formula  space group  case  method  IP [eV]
CdO (0001) surface  No. 176  5.6 Å thick  r2SCAN meta-GGA  5.8